Calculated properties

[r²SCAN] As3Ga2In3P2(11-20) [R3m, no. 160], 8.2 Å thick film: surface energy = 0.59 J/m²
[r²SCAN] Ge2PtTi(100) [Pmn21, no. 31], 7.4 Å thick film (remark: doubtful: it includes the strain energy of another functional's geometry): surface energy = 1.50 J/m²
[RPBE] AlAs3Ga2(100) [Imm2, no. 44], 10.2 Å thick film (remark: doubtful: it includes the strain energy of another functional's geometry): surface energy = 0.51 J/m²
[GGA-PBEsol] body-centered cubic tantalum metal(110), 11.6 Å thick film: surface energy = 2.62 J/m² [measured: Ta (Im-3m): mean surface energy 2.5 J/m² (solid-vapor, at the melting point)]
[MACE-MPA-0 (machine-learned potential)] CoHfNiSi2(100) [I-4m2, no. 119], 5.5 Å thick film: surface energy = 2.20 J/m²
[PW91] rock salt zirconium mononitride(110), 9.7 Å thick film (remark: doubtful: it includes the strain energy of another functional's geometry): surface energy = 2.55 J/m²
[PBE+D3(BJ)] BrCl2K3(001) [Immm, no. 71], 20.7 Å thick film: surface energy = 0.46 J/m²
[PET-MAD-S 1.6 (machine-learned potential)] TiGeSi [C2/c], (001) surface, 8.7 Å film: surface energy = 1.69 J/m²
[r²SCAN] CoLaSi(100) [P4/nmm, no. 129], 6.0 Å thick film: surface energy = 1.30 J/m²
[GGA-PBE] AlIn2P3(11-20) [P3m1, no. 156], 8.2 Å thick film: surface energy = 0.62 J/m²
[SevenNet-l3i5 (machine-learned potential)] TiCuAl4 [Amm2], (010) surface, 5.9 Å film: surface energy = 1.27 J/m²
[SCAN] CGeSi2(11-20) [R3m, no. 160], 10.0 Å thick film (remark: doubtful: it includes the strain energy of another functional's geometry): surface energy = 0.51 J/m²
[GGA-PBEsol] GeIr(010) [Pnma, no. 62], 3.6 Å thick film: surface energy = 1.38 J/m²
[GGA-PBEsol] MoGe2 [Pnma], (001) surface, 8.5 Å film: surface energy = 2.43 J/m²
[DFT-LDA] gallium(III) antimonide-I(110), 4.3 Å thick film: surface energy = 0.55 J/m²
[WC] CuPt-ordered In0.5Al0.5P(11-20), 4.0 Å thick film (remark: doubtful: it includes the strain energy of another functional's geometry): surface energy = 0.67 J/m²
[RPBE] ordered Mg0.2Zn0.8Te(11-20) [R3m, no. 160], 6.6 Å thick film (remark: doubtful: it includes the strain energy of another functional's geometry): surface energy = 0.22 J/m²
[MEAM (force field)] copper(111) [Fm-3m, no. 225], 4.1 Å thick film: surface energy = 1.15 J/m² [measured: Cu (fcc, Fm-3m): mean surface energy 1.75 J/m²]
[GGA-PBEsol] half-Heusler AsCdLi(110), 6.7 Å thick film (remark: doubtful: it includes the strain energy of another functional's geometry): surface energy = 0.67 J/m²
[PET-MAD-S 1.6 (machine-learned potential)] Mo2OP2(0001) [R-3m, no. 166], 6.2 Å thick film: surface energy = 1.17 J/m²
[LAK] Cd4MgSe3Te2(11-20) [R3m, no. 160], 6.6 Å thick film (remark: doubtful: it includes the strain energy of another functional's geometry): surface energy = 0.36 J/m²
[GGA-PBEsol] ClHLi2(10-10) [R-3m, no. 166], 5.8 Å thick film: surface energy = 0.22 J/m²
[PET-OMAD-S (machine-learned potential)] InCl [Cmcm], (001) surface, 15.8 Å film: surface energy = 0.18 J/m²
[GGA-PBE] AuCrO2(11-20) [R-3m, no. 166], 7.6 Å thick film: surface energy = 1.18 J/m²
[PET-OMat-S (machine-learned potential)] eta-Ni3Ti(0001), 6.2 Å thick film: surface energy = 2.10 J/m²
[GGA-PBE] copper(II) oxide(101) [P42/mmc, no. 131], 7.7 Å thick film: surface energy = 0.62 J/m²
[GGA-PBE] Ga3PSb2(010) [Imm2, no. 44], 19.0 Å thick film: surface energy = 0.44 J/m²
[r²SCAN] CoSiV(110) [F-43m, no. 216], 11.5 Å thick film (remark: doubtful: it includes the strain energy of another functional's geometry): surface energy = 2.92 J/m²
[r²SCAN] In2NP [P3m1], (11-20) surface, 9.7 Å film: surface energy = 0.46 J/m²
[PET-OMat-S (machine-learned potential)] PtSiZr(010) [Pnma, no. 62], 7.8 Å thick film: surface energy = 2.14 J/m²
[GGA-PBE] hexagonal molybdenum monophosphide(11-20), 11.2 Å thick film (remark: doubtful: it includes the strain energy of another functional's geometry): surface energy = 2.44 J/m²
[DFT-LDA] Zn2SeTe [R3m], (11-20) surface, 8.3 Å film: surface energy = 0.45 J/m²